DFT results

compound, space group, system, functional, remark, ⁷⁵As NQCC [MHz], spin-up minus spin-down electron count in the atom's Voronoi cell [electrons]
zinc blende gallium arsenide, F-43m, "gallium antisite on the arsenic site next to an arsenic vacancy defect, charge +2, spin 1/2, about Cs symmetry, nucleus: As with 4 Ga at 2.44 to 2.47 Å, 3.99 Å from the atom with the most spin, mean of 2 alike", PBEsol on HSE06 geometries, probably depends on the cell's size, 14.6, 0.062